## C15H13ClN2O in P21
r²SCAN+rVV10 results
conduction-band effective mass: 10.00 m0

## trigonal SrMgCr2O8 in P-3m1
r²SCAN results
conduction-band effective mass: 6.00 m0